Compound	System	Theory	Remark	Result
amorphous Ge$_{50}$S$_{25}$Se$_{25}$	-	r2SCAN+rVV10	a learned potential made the glass; this method failed its lab check; its conductivities tend to be low	thermal conductivity at 300 K from Allen-Feldman theory 0.225 W/m-K; thermal diffusivity α at 300 K 0.147 mm²/s
amorphous SiO$_2$-Al$_2$O$_3$-Li$_2$O-Y$_2$O$_3$ (molar ratio 74.2:12.6:7.5:5.7)	-	r2SCAN with HSE06's shift	a learned potential made the glass	calculated optical gap E$_{opt}$ from Tauc extrapolation 6.683 eV; n (λ = 633 nm) 1.564
amorphous Ga2O3	W on Ga's site	HSE06	this method missed its lab check; a learned potential made the glass	standard deviation of the vertical +2 → +3 trap level above the valence band edge, taken over sites 0.45 eV; standard deviation of the vertical +1 → +2 trap level above the valence band edge, taken over sites 0.17 eV; standard deviation of the vertical 0 → +1 trap level above the valence band edge, taken over sites 0.55 eV; standard deviation of the vertical -1 → 0 trap level above the valence band edge, taken over sites 0.47 eV
amorphous Hf$_{16.67}$O$_{66.67}$Si$_{16.67}$	molybdenum substitutional on silicon (MoSi), mean over sites	HSE06	this method failed its lab check; a learned potential made the glass	(+2/+1) level relative to the valence band maximum 2.08 eV; (+2/+1) level's depth below the conduction band minimum 3.86 eV; (+1/0) level relative to the valence band maximum 3.09 eV; donor ionization energy (+1/0) 2.85 eV; acceptor ionization energy (0/-1) 4.16 eV; (0/-1) level's depth below the conduction band minimum 1.78 eV